Relaxed structures from a DFT study of Ir(cod)Cp adsorbed on Ir(111) precovered with 5.6 CO per nm²

They can include metastable forms and reference structures, such as a clean host or a free molecule. Learned potentials proposed many of the starting structures, and made any amorphous part.

A slab (C22H17Ir151O9), relaxed in rev-vdW-DF2 with the first 100 atoms held:
199
Lattice="13.643 0 0 -6.8215 11.8152 0 0 0 32.5" pbc="T T F"
Ir 1.364 0.788 6
Ir 4.093 0.788 6
Ir 6.821 0.788 6
Ir 9.55 0.788 6
Ir 12.279 0.788 6
Ir 0 3.151 6
Ir 2.729 3.151 6
Ir 5.457 3.151 6
Ir 8.186 3.151 6
Ir 10.914 3.151 6
Ir -1.364 5.514 6
Ir 1.364 5.514 6
Ir 4.093 5.514 6
Ir 6.822 5.514 6
Ir 9.55 5.514 6
Ir -2.729 7.877 6
Ir 0 7.877 6
Ir 2.729 7.877 6
Ir 5.457 7.877 6
Ir 8.186 7.877 6
Ir -4.093 10.24 6
Ir -1.364 10.24 6
Ir 1.364 10.24 6
Ir 4.093 10.24 6
Ir 6.822 10.24 6
Ir 0 0 8.228
Ir 2.729 0 8.228
Ir 5.457 0 8.228
Ir 8.186 0 8.228
Ir 10.914 0 8.228
Ir -1.364 2.363 8.228
Ir 1.364 2.363 8.228
Ir 4.093 2.363 8.228
Ir 6.822 2.363 8.228
Ir 9.55 2.363 8.228
Ir -2.729 4.726 8.228
Ir 0 4.726 8.228
Ir 2.729 4.726 8.228
Ir 5.457 4.726 8.228
Ir 8.186 4.726 8.228
Ir -4.093 7.089 8.228
Ir -1.364 7.089 8.228
Ir 1.364 7.089 8.228
Ir 4.093 7.089 8.228
Ir 6.821 7.089 8.228
Ir -5.457 9.452 8.228
Ir -2.729 9.452 8.228
Ir 0 9.452 8.228
Ir 2.729 9.452 8.228
Ir 5.457 9.452 8.228
Ir 0 1.575 10.456
Ir 2.729 1.575 10.456
Ir 5.457 1.575 10.456
Ir 8.186 1.575 10.456
Ir 10.914 1.575 10.456
Ir -1.364 3.938 10.456
Ir 1.364 3.938 10.456
Ir 4.093 3.938 10.456
Ir 6.822 3.938 10.456
Ir 9.55 3.938 10.456
Ir -2.729 6.301 10.456
Ir 0 6.301 10.456
Ir 2.729 6.301 10.456
Ir 5.457 6.301 10.456
Ir 8.186 6.301 10.456
Ir -4.093 8.665 10.456
Ir -1.364 8.665 10.456
Ir 1.364 8.665 10.456
Ir 4.093 8.665 10.456
Ir 6.821 8.665 10.456
Ir -5.457 11.027 10.456
Ir -2.729 11.027 10.456
Ir 0 11.027 10.456
Ir 2.729 11.027 10.456
Ir 5.457 11.027 10.456
Ir 1.364 0.788 12.684
Ir 4.093 0.788 12.684
Ir 6.821 0.788 12.684
Ir 9.55 0.788 12.684
Ir 12.279 0.788 12.684
Ir 0 3.151 12.684
Ir 2.729 3.151 12.684
Ir 5.457 3.151 12.684
Ir 8.186 3.151 12.684
Ir 10.914 3.151 12.684
Ir -1.364 5.514 12.684
Ir 1.364 5.514 12.684
Ir 4.093 5.514 12.684
Ir 6.822 5.514 12.684
Ir 9.55 5.514 12.684
Ir -2.729 7.877 12.684
Ir 0 7.877 12.684
Ir 2.729 7.877 12.684
Ir 5.457 7.877 12.684
Ir 8.186 7.877 12.684
Ir -4.093 10.24 12.684
Ir -1.364 10.24 12.684
Ir 1.364 10.24 12.684
Ir 4.093 10.24 12.684
Ir 6.822 10.24 12.684
Ir 2.721 0.016 14.912
Ir 5.459 0.004 14.896
Ir 8.187 0.008 14.896
Ir -1.364 2.371 14.893
Ir 1.369 2.358 14.894
Ir 4.083 2.355 14.901
Ir 6.841 2.369 14.939
Ir 9.541 2.366 14.895
Ir -2.715 4.729 14.927
Ir -0.018 4.728 14.908
Ir 2.727 4.731 14.892
Ir 5.463 4.718 14.895
Ir 8.18 4.715 14.907
Ir -4.086 7.083 14.9
Ir -1.37 7.076 14.909
Ir 1.374 7.09 14.93
Ir 4.076 7.086 14.905
Ir 6.82 7.091 14.893
Ir -2.731 9.449 14.896
Ir 0.01 9.444 14.912
Ir 2.721 9.441 14.9
Ir 8.157 9.441 14.919
Ir 5.46 9.459 14.92
Ir 4.094 11.81 14.897
Ir 6.809 11.801 14.902
Ir 0.001 1.57 17.045
Ir 10.924 1.58 17.04
Ir 1.368 3.94 17.045
Ir 4.094 3.928 17.042
Ir 5.459 6.293 17.04
Ir 8.189 6.301 17.05
Ir 2.728 11.023 17.047
Ir 5.441 1.553 17.071
Ir 9.55 3.942 17.059
Ir -0.003 6.299 17.069
Ir -4.082 8.688 17.061
Ir -1.383 8.693 17.075
Ir 4.082 8.666 17.056
Ir -5.447 11.023 17.069
Ir -2.732 11.023 17.073
Ir -0.02 11.038 17.07
Ir 2.728 1.574 17.316
Ir 8.206 1.565 17.292
Ir -1.345 3.92 17.302
Ir 6.812 3.96 17.306
Ir -2.735 6.334 17.312
Ir 2.742 6.275 17.3
Ir 6.824 8.642 17.295
Ir 1.355 8.686 17.294
Ir 5.447 11.054 17.305
C 8.576 1.52 19.096
C 2.554 1.794 19.131
C -1.222 3.711 19.13
C 6.716 4.099 19.14
C 2.876 6.024 19.124
C -2.807 6.365 19.145
C 6.551 8.332 19.093
C 1.441 8.712 19.131
C 5.345 11.214 19.138
H -0.173 11.232 19.386
H -1.615 9.468 19.756
H -5.152 11.032 19.816
H 5.241 1.125 20.02
H -4.394 8.45 20.077
O 8.847 1.512 20.224
O 6.32 8.11 20.207
O 2.4 1.974 20.267
O -1.141 3.57 20.277
O 6.654 4.184 20.294
O 2.964 5.848 20.265
O -2.855 6.374 20.305
O 1.533 8.706 20.286
O 5.279 11.324 20.289
C -0.412 11.179 20.483
C -1.323 9.984 20.691
C -5.014 10.502 20.759
C 5.751 0.687 20.9
C -4.603 9.133 20.897
H 0.558 11.028 20.979
H 6.507 1.426 21.219
H -1.587 8.122 21.744
Ir -3.067 10.411 21.822
C -1.313 9.175 21.873
C 4.718 0.49 21.987
H 3.973 1.289 22.048
C -5.193 11.031 22.082
H 1.326 0.232 22.324
C -4.615 8.8 22.295
H -4.357 7.832 22.717
H 0.586 9.122 22.903
C -4.977 9.967 23.023
H 0.299 11.504 23.012
C -0.454 9.452 23.087
C -1.854 11.561 23.186
C -0.502 10.931 23.505
H -0.835 8.83 23.913
H 4.366 0.021 24.058
H -5.048 10.048 24.105
H -0.311 11.015 24.585

A slab (C22H17Ir151O9), relaxed in rev-vdW-DF2 with the first 100 atoms held:
199
Lattice="13.643 0 0 -6.8215 11.8152 0 0 0 32.5" pbc="T T F"
Ir 1.364 0.788 6
Ir 4.093 0.788 6
Ir 6.821 0.788 6
Ir 9.55 0.788 6
Ir 12.279 0.788 6
Ir 0 3.151 6
Ir 2.729 3.151 6
Ir 5.457 3.151 6
Ir 8.186 3.151 6
Ir 10.914 3.151 6
Ir -1.364 5.514 6
Ir 1.364 5.514 6
Ir 4.093 5.514 6
Ir 6.822 5.514 6
Ir 9.55 5.514 6
Ir -2.729 7.877 6
Ir 0 7.877 6
Ir 2.729 7.877 6
Ir 5.457 7.877 6
Ir 8.186 7.877 6
Ir -4.093 10.24 6
Ir -1.364 10.24 6
Ir 1.364 10.24 6
Ir 4.093 10.24 6
Ir 6.822 10.24 6
Ir 0 0 8.228
Ir 2.729 0 8.228
Ir 5.457 0 8.228
Ir 8.186 0 8.228
Ir 10.914 0 8.228
Ir -1.364 2.363 8.228
Ir 1.364 2.363 8.228
Ir 4.093 2.363 8.228
Ir 6.822 2.363 8.228
Ir 9.55 2.363 8.228
Ir -2.729 4.726 8.228
Ir 0 4.726 8.228
Ir 2.729 4.726 8.228
Ir 5.457 4.726 8.228
Ir 8.186 4.726 8.228
Ir -4.093 7.089 8.228
Ir -1.364 7.089 8.228
Ir 1.364 7.089 8.228
Ir 4.093 7.089 8.228
Ir 6.821 7.089 8.228
Ir -5.457 9.452 8.228
Ir -2.729 9.452 8.228
Ir 0 9.452 8.228
Ir 2.729 9.452 8.228
Ir 5.457 9.452 8.228
Ir 0 1.575 10.456
Ir 2.729 1.575 10.456
Ir 5.457 1.575 10.456
Ir 8.186 1.575 10.456
Ir 10.914 1.575 10.456
Ir -1.364 3.938 10.456
Ir 1.364 3.938 10.456
Ir 4.093 3.938 10.456
Ir 6.822 3.938 10.456
Ir 9.55 3.938 10.456
Ir -2.729 6.301 10.456
Ir 0 6.301 10.456
Ir 2.729 6.301 10.456
Ir 5.457 6.301 10.456
Ir 8.186 6.301 10.456
Ir -4.093 8.665 10.456
Ir -1.364 8.665 10.456
Ir 1.364 8.665 10.456
Ir 4.093 8.665 10.456
Ir 6.821 8.665 10.456
Ir -5.457 11.027 10.456
Ir -2.729 11.027 10.456
Ir 0 11.027 10.456
Ir 2.729 11.027 10.456
Ir 5.457 11.027 10.456
Ir 1.364 0.788 12.684
Ir 4.093 0.788 12.684
Ir 6.821 0.788 12.684
Ir 9.55 0.788 12.684
Ir 12.279 0.788 12.684
Ir 0 3.151 12.684
Ir 2.729 3.151 12.684
Ir 5.457 3.151 12.684
Ir 8.186 3.151 12.684
Ir 10.914 3.151 12.684
Ir -1.364 5.514 12.684
Ir 1.364 5.514 12.684
Ir 4.093 5.514 12.684
Ir 6.822 5.514 12.684
Ir 9.55 5.514 12.684
Ir -2.729 7.877 12.684
Ir 0 7.877 12.684
Ir 2.729 7.877 12.684
Ir 5.457 7.877 12.684
Ir 8.186 7.877 12.684
Ir -4.093 10.24 12.684
Ir -1.364 10.24 12.684
Ir 1.364 10.24 12.684
Ir 4.093 10.24 12.684
Ir 6.822 10.24 12.684
Ir 2.722 0.002 14.877
Ir 5.466 0.002 14.881
Ir 8.205 0.009 14.925
Ir 13.637 0.006 14.896
Ir -1.356 2.368 14.928
Ir 1.348 2.366 14.904
Ir 4.092 2.378 14.895
Ir 6.825 2.368 14.898
Ir 9.544 2.353 14.902
Ir -2.724 4.721 14.896
Ir -0.007 4.712 14.906
Ir 2.742 4.734 14.934
Ir 5.442 4.733 14.925
Ir 8.175 4.733 14.901
Ir -1.364 7.099 14.899
Ir 1.372 7.084 14.895
Ir 4.091 7.073 14.93
Ir 9.532 7.082 14.896
Ir -2.722 9.444 14.897
Ir 5.461 9.439 14.909
Ir 8.171 9.442 14.893
Ir -0.003 9.451 14.899
Ir 2.735 9.456 14.898
Ir 4.079 11.811 14.907
Ir 6.83 7.093 14.956
Ir 9.551 3.926 17.044
Ir -2.714 6.319 17.041
Ir -0.017 6.315 17.047
Ir -4.075 8.686 17.044
Ir 1.347 8.671 17.046
Ir -5.42 11.038 17.048
Ir 2.739 1.541 17.053
Ir 5.445 1.54 17.053
Ir 10.914 1.573 17.064
Ir 1.348 3.929 17.064
Ir 6.828 3.921 17.052
Ir 4.082 8.684 17.057
Ir -2.727 11.04 17.055
Ir -0.032 11.024 17.058
Ir 5.447 11.035 17.051
Ir -1.37 8.667 17.191
Ir 0.012 1.554 17.31
Ir 8.172 1.597 17.304
Ir 4.081 3.884 17.296
Ir -1.374 3.962 17.311
Ir 2.676 6.321 17.301
Ir 5.449 6.303 17.256
Ir 8.235 6.279 17.298
Ir 6.837 8.727 17.303
Ir 2.736 11.011 17.312
C 0.132 1.387 19.139
C 8.12 1.798 19.13
C 4.033 3.655 19.121
C -1.468 4.111 19.14
C 8.464 6.058 19.11
C 5.458 6.347 19.1
C 2.42 6.391 19.121
C 6.962 9 19.119
C 2.762 10.84 19.139
C -1.438 8.702 19.342
H -1.627 9.855 19.28
H -3.595 8.101 19.768
H 0.736 8.82 20.028
C -2.553 8.06 20.082
C -0.27 8.45 20.22
H 3.754 0.714 20.273
O 0.213 1.276 20.29
O 8.089 1.935 20.282
O 3.991 3.528 20.273
O -1.528 4.21 20.295
O 8.614 5.918 20.254
O 2.256 6.43 20.27
O 5.462 6.38 20.258
O 7.075 9.173 20.262
O 2.749 10.718 20.295
H -4.223 10.517 20.837
C -2.046 7.324 21.181
H 0.113 11.561 21.24
C -0.641 7.569 21.267
C 3.745 0.511 21.359
H 5.585 1.659 21.375
Ir -1.743 9.611 21.413
C -3.453 10.871 21.536
H 2.962 1.167 21.782
H -2.631 6.696 21.849
C 5.131 0.836 21.944
C -0.76 11.444 21.892
H 0.032 7.164 22.02
C -3.331 10.145 22.764
H -3.994 9.281 22.88
H 5.048 1.198 22.98
C -0.601 10.522 22.976
H 0.375 10.026 23.05
H 3.685 0.04 24.06
C -2.871 10.788 24.066
C -1.36 10.598 24.283
H -1.186 9.656 24.827
H -3.424 10.34 24.904
H -0.945 11.404 24.918

A slab (C22H17Ir151O9), relaxed in rev-vdW-DF2 with the first 100 atoms held:
199
Lattice="13.643 0 0 -6.8215 11.8152 0 0 0 32.5" pbc="T T F"
Ir 1.364 0.788 6
Ir 4.093 0.788 6
Ir 6.821 0.788 6
Ir 9.55 0.788 6
Ir 12.279 0.788 6
Ir 0 3.151 6
Ir 2.729 3.151 6
Ir 5.457 3.151 6
Ir 8.186 3.151 6
Ir 10.914 3.151 6
Ir -1.364 5.514 6
Ir 1.364 5.514 6
Ir 4.093 5.514 6
Ir 6.822 5.514 6
Ir 9.55 5.514 6
Ir -2.729 7.877 6
Ir 0 7.877 6
Ir 2.729 7.877 6
Ir 5.457 7.877 6
Ir 8.186 7.877 6
Ir -4.093 10.24 6
Ir -1.364 10.24 6
Ir 1.364 10.24 6
Ir 4.093 10.24 6
Ir 6.822 10.24 6
Ir 0 0 8.228
Ir 2.729 0 8.228
Ir 5.457 0 8.228
Ir 8.186 0 8.228
Ir 10.914 0 8.228
Ir -1.364 2.363 8.228
Ir 1.364 2.363 8.228
Ir 4.093 2.363 8.228
Ir 6.822 2.363 8.228
Ir 9.55 2.363 8.228
Ir -2.729 4.726 8.228
Ir 0 4.726 8.228
Ir 2.729 4.726 8.228
Ir 5.457 4.726 8.228
Ir 8.186 4.726 8.228
Ir -4.093 7.089 8.228
Ir -1.364 7.089 8.228
Ir 1.364 7.089 8.228
Ir 4.093 7.089 8.228
Ir 6.821 7.089 8.228
Ir -5.457 9.452 8.228
Ir -2.729 9.452 8.228
Ir 0 9.452 8.228
Ir 2.729 9.452 8.228
Ir 5.457 9.452 8.228
Ir 0 1.575 10.456
Ir 2.729 1.575 10.456
Ir 5.457 1.575 10.456
Ir 8.186 1.575 10.456
Ir 10.914 1.575 10.456
Ir -1.364 3.938 10.456
Ir 1.364 3.938 10.456
Ir 4.093 3.938 10.456
Ir 6.822 3.938 10.456
Ir 9.55 3.938 10.456
Ir -2.729 6.301 10.456
Ir 0 6.301 10.456
Ir 2.729 6.301 10.456
Ir 5.457 6.301 10.456
Ir 8.186 6.301 10.456
Ir -4.093 8.665 10.456
Ir -1.364 8.665 10.456
Ir 1.364 8.665 10.456
Ir 4.093 8.665 10.456
Ir 6.821 8.665 10.456
Ir -5.457 11.027 10.456
Ir -2.729 11.027 10.456
Ir 0 11.027 10.456
Ir 2.729 11.027 10.456
Ir 5.457 11.027 10.456
Ir 1.364 0.788 12.684
Ir 4.093 0.788 12.684
Ir 6.821 0.788 12.684
Ir 9.55 0.788 12.684
Ir 12.279 0.788 12.684
Ir 0 3.151 12.684
Ir 2.729 3.151 12.684
Ir 5.457 3.151 12.684
Ir 8.186 3.151 12.684
Ir 10.914 3.151 12.684
Ir -1.364 5.514 12.684
Ir 1.364 5.514 12.684
Ir 4.093 5.514 12.684
Ir 6.822 5.514 12.684
Ir 9.55 5.514 12.684
Ir -2.729 7.877 12.684
Ir 0 7.877 12.684
Ir 2.729 7.877 12.684
Ir 5.457 7.877 12.684
Ir 8.186 7.877 12.684
Ir -4.093 10.24 12.684
Ir -1.364 10.24 12.684
Ir 1.364 10.24 12.684
Ir 4.093 10.24 12.684
Ir 6.822 10.24 12.684
Ir 2.722 0.002 14.877
Ir 5.466 0.002 14.881
Ir 8.205 0.009 14.925
Ir 13.637 0.006 14.896
Ir -1.356 2.368 14.928
Ir 1.348 2.366 14.904
Ir 4.092 2.378 14.895
Ir 6.825 2.368 14.898
Ir 9.545 2.353 14.901
Ir -2.724 4.721 14.896
Ir -0.007 4.712 14.906
Ir 2.742 4.733 14.934
Ir 5.442 4.733 14.925
Ir 8.176 4.733 14.901
Ir -1.363 7.099 14.9
Ir 1.372 7.084 14.895
Ir 4.091 7.073 14.93
Ir 9.532 7.082 14.896
Ir -2.722 9.444 14.897
Ir 5.461 9.439 14.909
Ir 8.171 9.442 14.893
Ir -0.002 9.451 14.899
Ir 2.735 9.456 14.898
Ir 4.079 11.811 14.907
Ir 6.83 7.093 14.957
Ir 9.552 3.926 17.044
Ir -2.714 6.319 17.041
Ir -0.017 6.315 17.047
Ir -4.075 8.686 17.044
Ir 1.347 8.671 17.046
Ir -5.42 11.038 17.048
Ir 2.739 1.541 17.053
Ir 5.445 1.54 17.053
Ir 10.915 1.573 17.064
Ir 1.348 3.929 17.064
Ir 6.828 3.922 17.052
Ir 4.082 8.684 17.057
Ir -2.727 11.04 17.055
Ir -0.031 11.024 17.058
Ir 5.448 11.035 17.051
Ir -1.37 8.668 17.191
Ir 0.013 1.554 17.31
Ir 8.172 1.597 17.304
Ir 4.081 3.883 17.296
Ir -1.374 3.962 17.311
Ir 2.676 6.32 17.3
Ir 5.45 6.303 17.256
Ir 8.235 6.279 17.299
Ir 6.838 8.727 17.303
Ir 2.736 11.01 17.312
C 0.136 1.387 19.139
C 8.122 1.801 19.13
C 4.039 3.65 19.121
C -1.467 4.109 19.14
C 8.468 6.061 19.11
C 5.46 6.345 19.1
C 2.424 6.386 19.121
C 6.965 9 19.119
C 2.764 10.841 19.139
C -1.434 8.707 19.344
H -1.618 9.857 19.282
H -3.591 8.113 19.781
H 0.745 8.812 20.018
C -2.548 8.065 20.087
C -0.261 8.445 20.215
H 3.767 0.709 20.313
O 0.221 1.276 20.29
O 8.093 1.94 20.282
O 4 3.517 20.273
O -1.527 4.206 20.295
O 8.619 5.924 20.255
O 2.263 6.423 20.271
O 5.466 6.378 20.258
O 7.08 9.174 20.262
O 2.754 10.719 20.295
H -4.208 10.514 20.886
C -2.037 7.321 21.179
H 0.134 11.553 21.237
C -0.63 7.559 21.258
C 3.769 0.504 21.398
H 5.61 1.651 21.397
Ir -1.721 9.603 21.425
C -3.428 10.864 21.576
H 2.992 1.16 21.831
H -2.62 6.691 21.846
C -0.73 11.434 21.899
C 5.163 0.826 21.968
H 0.046 7.145 22.003
C -3.29 10.133 22.8
H -3.952 9.268 22.921
H 5.092 1.184 23.007
H 0.419 10.01 23.036
C -0.557 10.506 22.977
H 3.745 0.022 24.102
C -2.812 10.769 24.099
C -1.298 10.578 24.295
H -1.117 9.634 24.832
H -3.354 10.317 24.942
H -0.875 11.38 24.928

A slab (C22H17Ir151O9), relaxed in rev-vdW-DF2 with the first 100 atoms held:
199
Lattice="13.643 0 0 -6.8215 11.8152 0 0 0 32.5" pbc="T T F"
Ir 1.364 0.788 6
Ir 4.093 0.788 6
Ir 6.821 0.788 6
Ir 9.55 0.788 6
Ir 12.279 0.788 6
Ir 0 3.151 6
Ir 2.729 3.151 6
Ir 5.457 3.151 6
Ir 8.186 3.151 6
Ir 10.914 3.151 6
Ir -1.364 5.514 6
Ir 1.364 5.514 6
Ir 4.093 5.514 6
Ir 6.822 5.514 6
Ir 9.55 5.514 6
Ir -2.729 7.877 6
Ir 0 7.877 6
Ir 2.729 7.877 6
Ir 5.457 7.877 6
Ir 8.186 7.877 6
Ir -4.093 10.24 6
Ir -1.364 10.24 6
Ir 1.364 10.24 6
Ir 4.093 10.24 6
Ir 6.822 10.24 6
Ir 0 0 8.228
Ir 2.729 0 8.228
Ir 5.457 0 8.228
Ir 8.186 0 8.228
Ir 10.914 0 8.228
Ir -1.364 2.363 8.228
Ir 1.364 2.363 8.228
Ir 4.093 2.363 8.228
Ir 6.822 2.363 8.228
Ir 9.55 2.363 8.228
Ir -2.729 4.726 8.228
Ir 0 4.726 8.228
Ir 2.729 4.726 8.228
Ir 5.457 4.726 8.228
Ir 8.186 4.726 8.228
Ir -4.093 7.089 8.228
Ir -1.364 7.089 8.228
Ir 1.364 7.089 8.228
Ir 4.093 7.089 8.228
Ir 6.821 7.089 8.228
Ir -5.457 9.452 8.228
Ir -2.729 9.452 8.228
Ir 0 9.452 8.228
Ir 2.729 9.452 8.228
Ir 5.457 9.452 8.228
Ir 0 1.575 10.456
Ir 2.729 1.575 10.456
Ir 5.457 1.575 10.456
Ir 8.186 1.575 10.456
Ir 10.914 1.575 10.456
Ir -1.364 3.938 10.456
Ir 1.364 3.938 10.456
Ir 4.093 3.938 10.456
Ir 6.822 3.938 10.456
Ir 9.55 3.938 10.456
Ir -2.729 6.301 10.456
Ir 0 6.301 10.456
Ir 2.729 6.301 10.456
Ir 5.457 6.301 10.456
Ir 8.186 6.301 10.456
Ir -4.093 8.665 10.456
Ir -1.364 8.665 10.456
Ir 1.364 8.665 10.456
Ir 4.093 8.665 10.456
Ir 6.821 8.665 10.456
Ir -5.457 11.027 10.456
Ir -2.729 11.027 10.456
Ir 0 11.027 10.456
Ir 2.729 11.027 10.456
Ir 5.457 11.027 10.456
Ir 1.364 0.788 12.684
Ir 4.093 0.788 12.684
Ir 6.821 0.788 12.684
Ir 9.55 0.788 12.684
Ir 12.279 0.788 12.684
Ir 0 3.151 12.684
Ir 2.729 3.151 12.684
Ir 5.457 3.151 12.684
Ir 8.186 3.151 12.684
Ir 10.914 3.151 12.684
Ir -1.364 5.514 12.684
Ir 1.364 5.514 12.684
Ir 4.093 5.514 12.684
Ir 6.822 5.514 12.684
Ir 9.55 5.514 12.684
Ir -2.729 7.877 12.684
Ir 0 7.877 12.684
Ir 2.729 7.877 12.684
Ir 5.457 7.877 12.684
Ir 8.186 7.877 12.684
Ir -4.093 10.24 12.684
Ir -1.364 10.24 12.684
Ir 1.364 10.24 12.684
Ir 4.093 10.24 12.684
Ir 6.822 10.24 12.684
Ir 2.724 0.004 14.894
Ir 13.632 0.011 14.927
Ir 1.384 2.349 14.928
Ir -1.356 2.357 14.896
Ir 4.085 2.364 14.91
Ir 6.817 2.364 14.88
Ir 9.556 2.371 14.91
Ir 0.004 4.72 14.893
Ir 2.747 4.712 14.908
Ir 5.448 4.742 14.917
Ir 8.197 4.729 14.905
Ir 10.906 4.732 14.916
Ir -4.075 7.092 14.927
Ir -1.366 7.092 14.892
Ir 1.369 7.097 14.899
Ir 4.109 7.079 14.904
Ir 6.824 7.083 14.895
Ir -2.736 9.437 14.907
Ir 2.714 9.447 14.904
Ir -5.451 9.453 14.896
Ir 0.01 9.453 14.922
Ir 5.456 9.459 14.895
Ir -1.363 11.812 14.895
Ir 1.351 11.801 14.904
Ir 4.109 11.807 14.912
Ir 5.483 1.591 17.046
Ir 6.831 3.926 17.047
Ir 4.088 8.663 17.048
Ir 6.823 8.672 17.041
Ir -5.456 11.01 17.048
Ir -2.73 11.015 17.046
Ir 8.181 1.58 17.056
Ir 10.896 1.575 17.057
Ir -1.354 3.94 17.051
Ir 1.35 3.972 17.065
Ir 0.018 6.28 17.057
Ir 2.714 6.298 17.055
Ir 8.178 6.294 17.056
Ir -1.362 8.669 17.056
Ir 2.727 11.043 17.062
Ir 9.524 3.913 17.186
Ir 2.743 1.535 17.288
Ir -0.024 1.602 17.299
Ir 4.087 3.946 17.292
Ir -2.702 6.297 17.292
Ir 5.476 6.34 17.314
Ir 1.377 8.647 17.301
Ir -4.108 8.688 17.307
Ir 5.427 11.007 17.317
Ir -0.016 11.052 17.306
C 2.907 1.204 19.097
C -0.065 1.798 19.122
C 4.139 3.945 19.129
C -2.393 6.38 19.097
C 5.665 6.556 19.13
C 1.477 8.513 19.134
C -4.261 8.809 19.137
C 5.349 10.826 19.143
C -0.213 11.144 19.127
C 9.335 3.81 19.435
H 9.131 4.892 19.538
H 7.208 3.02 19.742
C 8.276 2.886 19.914
H -2.098 3.723 20.003
C 10.56 3.265 20.061
O 3.011 0.981 20.23
O -2.186 6.45 20.24
O -0.093 1.93 20.277
O 4.2 3.941 20.288
O 5.806 6.701 20.274
O 1.541 8.432 20.289
O -4.372 8.878 20.29
O 5.288 10.721 20.298
O -0.347 11.211 20.28
C 8.879 1.737 20.493
C 10.287 1.971 20.577
H 8.36 0.845 20.836
H 11.02 1.286 20.997
Ir 9.205 3.584 21.799
H 6.705 4.589 21.962
H 7.83 6.641 22.447
H -2.588 5.407 22.49
C 7.53 4.553 22.684
H 7.083 2.478 23.053
C 10.254 4.942 23.073
H 11.461 3.162 23.23
C 7.913 5.902 23.259
C 7.736 3.305 23.352
C 10.496 3.602 23.509
H -3.878 6.932 23.712
C 9.349 5.92 23.816
H 7.182 6.212 24.03
H 10.043 1.875 24.658
C 9.844 2.957 24.711
C 8.322 3.194 24.751
H 9.36 5.694 24.894
H 7.837 2.361 25.28
H 8.084 4.103 25.323
H 10.322 3.314 25.642
